(110) Ca<sub>3</sub>MgAg<sub>2</sub> surface [P4/mmm, #123], 10.3 Å thick film
functional: hybrid DFT (HSE06)
workfunction: 2.75 eV

SnAs, film, in (100) orientation,, approx. thickness 8 Å, Pb instead of the outermost Sn
functional: DFT (r2SCAN)
workfunction: 4.18 eV

(10-11) RuIr<sub>3</sub> surface [P6<sub>3</sub>/mmc, #194], 9.6 Å thick film
functional: SG4
workfunction: 4.81 eV

(10-10) Sc<sub>2</sub>CoAl<sub>3</sub> surface [P6<sub>3</sub>/mmc, #194], 4.5 Å thick film
functional: hybrid DFT (HSE06)
workfunction: 3.57 eV

Ca2Pt2In [C2/c], (100) surface, 4.8 Å film
functional: optB88-vdW
workfunction: 3.30 eV

(100) Ag<sub>8</sub>Sb surface [I4/mmm, #139], 17.4 Å thick film
functional: SG4
workfunction: 4.00 eV

(100) YNi<sub>4</sub>Sb<sub>2</sub> surface [P4<sub>2</sub>/mnm, #136], 7.4 Å thick film
functional: HISS+SOC
workfunction: 4.84 eV

MnFe2PdNi2 [P4/mmm], (110) surface, 5.5 Å film
functional: DFT (r2SCAN)
workfunction: 4.51 eV